Calculated properties

## Sr2CuTaO6 (C2/m)
r2SCAN results
C46: -19.3 GPa

## Ni5Cu (P-6m2)
r2SCAN results
C11: 341 GPa
C12: 157 GPa
C13: 115 GPa
C33: 361 GPa
C44: 59.7 GPa

## MgFe2(PO4)2(OH)2·8H2O (P-1)
r2SCAN+U results
C24: 1.8 GPa
C25: -1.6 GPa
C26: -2.6 GPa
C34: 11.3 GPa
C35: -0.9 GPa
C36: -2.7 GPa

## Na₂Nb₄O₇(SeO₃)₄ (P1̄)
r2SCAN results
C45: -7.8 GPa
C46: -2.0 GPa
C56: 3.8 GPa

## cesium lithium iron sulfide (CsLiFeS₂) (Cmme)
r2SCAN results
C11: 66.0 GPa
C12: 20.1 GPa
C13: 16.0 GPa
C22: 49.2 GPa
C23: 15.5 GPa
C33: 62.4 GPa

## Ba₃Sr₂In₂ intermetallic (R3̄m)
r2SCAN results
C11: 32.0 GPa
C12: 16.9 GPa
C13: 10.2 GPa
C33: 32.4 GPa
C44: 11.4 GPa
C14: -0.2 GPa

## Hf₆Ni₇Ga₁₆ intermetallic (Fm3̄m)
r2SCAN results
C11: 227 GPa
C12: 102 GPa
C44: 81.1 GPa

## ZnIn₂Bi intermetallic (P4/mmm)
r2SCAN+rVV10 results
C11: 68.1 GPa
C12: 40.5 GPa
C13: 42.6 GPa
C33: 67.0 GPa
C44: 15.2 GPa
C66: 2.0 GPa

## cerium rhodium silicide (CeRh₂Si) (Cmcm)
r2SCAN results
C44: 48.4 GPa
C55: 84.5 GPa
C66: 36.1 GPa

## Ca(HSeO₄)₂·H₂O (P2₁/c)
r2SCAN+rVV10 results
C46: 1.4 GPa

## sodium silicide (NaSi) (C2/c)
r2SCAN results
C44: 16.0 GPa
C55: 17.7 GPa
C66: 9.4 GPa
C15: 9.6 GPa
C25: 7.1 GPa
C35: -1.1 GPa

## C₁₂H₂₄MnN₁₀O₁₀ (P1̄)
r2SCAN+rVV10 results
C45: -6.6 GPa
C46: 0.9 GPa
C56: -1.6 GPa

## TlYP₂S₆ (P2₁)
r2SCAN results
C44: 16.6 GPa
C55: 8.2 GPa
C66: 18.3 GPa
C15: -0.3 GPa
C25: 1.3 GPa
C35: 6.3 GPa

## SrS₄O₁₃ (C2/c)
r2SCAN results
C44: 13.1 GPa
C55: 25.4 GPa
C66: 24.3 GPa
C15: 13.1 GPa
C25: 6.4 GPa
C35: 10.9 GPa

## NaSr₄B₃N₆ (Im3̄m)
r2SCAN results
C11: 160 GPa
C12: 38.9 GPa
C44: 35.5 GPa

## strontium aluminum tin sulfide (SrAl₂SnS₆) (C2/c)
r2SCAN+rVV10 results
C44: 32.7 GPa
C55: 31.3 GPa
C66: 18.8 GPa
C15: 2.9 GPa
C25: 6.7 GPa
C35: -8.1 GPa

## NaPrP2S6 (P21/c)
r2SCAN results
C44: 23.7 GPa
C55: 12.8 GPa
C66: 15.5 GPa
C15: 5.2 GPa
C25: -3.5 GPa
C35: -7.0 GPa

## lithium gallium sulfide (Li₅GaS₄) (P2₁/m)
r2SCAN results
C11: 66.7 GPa
C12: 14.2 GPa
C13: 13.5 GPa
C22: 72.0 GPa
C23: 31.1 GPa
C33: 66.9 GPa

## vanadium cobalt silicide (V₂CoSi) (Ama2)
r2SCAN results
C11: 360 GPa
C12: 126 GPa
C13: 149 GPa
C22: 326 GPa
C23: 167 GPa
C33: 327 GPa

## Cr5Rh6Pt (Immm)
r2SCAN results
C11: 300 GPa
C12: 155 GPa
C13: 140 GPa
C22: 301 GPa
C23: 158 GPa
C33: 304 GPa

## La₂MgIn₈ intermetallic (P4/mmm)
r2SCAN results
C11: 81.8 GPa
C12: 24.5 GPa
C13: 39.7 GPa
C33: 80.9 GPa
C44: 29.8 GPa
C66: 21.0 GPa

## FeGa₂Se₂S₂ (C2)
r2SCAN results
C46: 0.1 GPa

## ZrRhAg₂ intermetallic (I4/mmm)
r2SCAN results
C11: 221 GPa
C12: 173 GPa
C13: 103 GPa
C33: 200 GPa
C44: 71.4 GPa
C66: 81.8 GPa

## P2Se7 (P-1)
r2SCAN+rVV10 results
C24: 4.6 GPa
C25: -0.2 GPa
C26: -2.8 GPa
C34: -2.7 GPa
C35: -7.1 GPa
C36: 1.2 GPa